Calculated properties

Crystal & Space group & Case & Theory & Result \\
\hline
Sn5Ge3Si4 & Pm, No. 6 & Ga(Si) defect (next to 2 Ge and 2 Si), site fraction 1/8 & r2SCAN & unit-cell parameter a 7.391 Å; lattice parameter b 4.143 Å; lattice parameter c 10.41 Å; average of the 4 shortest interatomic distances from the doping site 2.462 Å; relative change in volume per atom 0.377 % \\
ScRhGa5 & P4/mmm & Ni substituting for Rh, 1 in 4 & r2SCAN & unit-cell parameter a 4.188 Å; lattice parameter c 6.612 Å; average of the 8 shortest interatomic distances from the doping site 2.447 Å; relative change in volume per atom -1.290 % \\
LiKO & Cmce, No. 64 & - & HSE06 & unit-cell parameter a 8.701 Å; lattice parameter b 6.358 Å; lattice parameter c 6.391 Å; mass per unit volume 2.331 g/cm³; mean NN distance 2.175 Å; minimum nearest-neighbour distance 1.861 Å \\
Pd5Al3 & Pbam & Pt substituting for Pd (next to 5 Al and 7 Pd), 1 in 20 & r2SCAN & unit-cell parameter a 5.380 Å; lattice parameter b 10.54 Å; lattice parameter c 4.038 Å; average of the 12 shortest interatomic distances from the doping site 2.751 Å; relative change in volume per atom 0.104 % \\